First-principles data

Q: What does DFT-r2SCAN give for Ni3CuAl2 (P4/mmm)?
A: The out-of-plane (c-axis) ρλ product is 10.72 10⁻¹⁶ Ω m².

Task: estimate the DFT-r2SCAN result for SrCuSn3 (I4mm).
Answer: out-of-plane (c-axis) ρλ product 68.27 10⁻¹⁶ Ω m²

Q: What does DFT-r2SCAN give for GaZn5 (P-6m2)?
A: The out-of-plane (c-axis) ρλ product is 9.778 10⁻¹⁶ Ω m².

Task: estimate the DFT-PBEsol result for CaAuB (P-6m2) (in the CaIrB lattice).
Answer: out-of-plane (c-axis) ρλ product 46.91 10⁻¹⁶ Ω m²